First-principles data

Ta₈SeS₃ (space group I4mm, No. 107)
functional: MACE-MPA-0 (machine-learned potential)
remark: doubtful: it includes the strain energy of another functional's geometry
energy of mixing from Ta2Se and Ta2S in the P4/nmm structure: 10.21 meV/atom